Simulation summary

Ca<sub>2</sub>IP (space group R-3m, #166), +2.4% [11-20] uniaxial strain, lateral dimensions fixed
functional: DFT-PBE
average nearest-neighbor distance ⟨d<sub>NN</sub>⟩: 2.999 Å
shortest Ca nearest-neighbour distance: 2.862 Å
maximum first-shell Ca–neighbour separation r<sub>max</sub>: 2.891 Å

MnRh2O4 (space group Fd-3m), +2.4% biaxial strain in the (001) plane, other dimensions held
functional: DFT-PBEsol
average nearest-neighbor distance ⟨d<sub>NN</sub>⟩: 2.061 Å
shortest Rh nearest-neighbour distance: 2.060 Å
maximum first-shell Rh–neighbour separation r<sub>max</sub>: 2.069 Å

C<sub>4</sub>GeSn<sub>5</sub> (space group R3m, #160), under biaxial strain of +1.5% in the (0001) plane, other dimensions fixed
functional: rev-vdW-DF2
average nearest-neighbor distance ⟨d<sub>NN</sub>⟩: 2.259 Å
shortest Ge nearest-neighbour distance: 2.552 Å
maximum first-shell Ge–neighbour separation r<sub>max</sub>: 2.702 Å

antiperovskite Co<sub>4</sub>N, constrained to the Mn<sub>4</sub>N lattice
functional: DFT-PBEsol
average nearest-neighbor distance ⟨d<sub>NN</sub>⟩: 1.997 Å
avg. 1NN shell distance (Co site): 2.354 Å

ordered Cd0.5Mg0.5Cl2, freestanding sheet
functional: DFT-PBE
average nearest-neighbor distance ⟨d<sub>NN</sub>⟩: 2.560 Å
thickness excluding van der Waals radii: 2.860 Å
lattice parameter a: 3.774 Å
unit cell dimension b: 6.583 Å
Mg-site bond length averaged over the 6 nearest neighbours: 2.546 Å

w-InN, under biaxial strain of +3% in the (10-10) plane, other dimensions fixed
functional: DFT-PBEsol
average nearest-neighbor distance ⟨d<sub>NN</sub>⟩: 2.192 Å
shortest N nearest-neighbour distance: 2.192 Å
maximum first-shell N–neighbour separation r<sub>max</sub>: 2.215 Å

Ag6 Al1 Bi1 (space group Pmm2, no. 25), +1.5% strain along the [010] axis, no transverse cell relaxation
functional: DFT-PBE
average nearest-neighbor distance ⟨d<sub>NN</sub>⟩: 2.890 Å
shortest Al nearest-neighbour distance: 2.874 Å
maximum first-shell Al–neighbour separation r<sub>max</sub>: 3.318 Å

barium molybdenum sulfide (BaMoS<sub>3</sub>) (space group P6<sub>3</sub>/mmc, #194), under biaxial strain of +1.6% in the (11-20) plane, other dimensions fixed
functional: DFT-PBEsol
average nearest-neighbor distance ⟨d<sub>NN</sub>⟩: 2.610 Å
shortest S nearest-neighbour distance: 2.431 Å
maximum first-shell S–neighbour separation r<sub>max</sub>: 2.436 Å